Simulation summary

Crystal; System; Method; Spin density integrated over the atom's Voronoi cell [electrons]
4H-silicon carbide; Mg_{Si}–Va_{C} center, 4H polytype, charge -1, spin 1/2, on the hexagonal site of C and the quasi-cubic site of Si, about Cs symmetry, nucleus: C with 4 Si at 1.88 to 1.91 Å, 1.88 Å from the atom with the most spin; r2SCAN on HSE06 geometries; 0.049